triclinic AuTeCl8 (P-1) / r2SCAN+rVV10 / nearest neighbours (Cl–Cl) 2.02 Å / nearest neighbours (Au–Cl) 2.28 Å / nearest neighbours (Te–Cl) 2.33 Å
rhombohedral Pd12Ti6Mg (R-3) / r2SCAN / nearest neighbours (Ti–Pd) 2.60 Å / nearest neighbours (Mg–Pd) 2.81 Å
tetragonal Al16Rh3Sc4 (P4/mmm) / r2SCAN / nearest neighbours (Rh–Al) 2.38 Å / nearest neighbours (Al–Al) 2.61 Å / nearest neighbours (Sc–Al) 2.95 Å
orthorhombic GaCoSe3 (Pnma) / r2SCAN / nearest neighbours (Ga–Se) 2.38 Å / nearest neighbours (Co–Se) 2.40 Å
Y5SiS4 (I4/m) / r2SCAN / nearest neighbours (Y–Si) 2.77 Å / nearest neighbours (Y–S) 2.78 Å
monoclinic AuAgC4S4O12F12 (C2/c) / r2SCAN+rVV10 / nearest neighbours (C–F) 1.32 Å / nearest neighbours (S–O) 1.43 Å / nearest neighbours (Au–O) 2.00 Å / nearest neighbours (Ag–O) 2.40 Å
orthorhombic RhPTe (Pca2_1) / r2SCAN / nearest neighbours (Rh–P) 2.38 Å / nearest neighbours (P–Te) 2.51 Å
orthorhombic ZnIrNi2 (Pmm2) / r2SCAN / nearest neighbours (Ni–Ir) 2.52 Å / nearest neighbours (Ni–Zn) 2.53 Å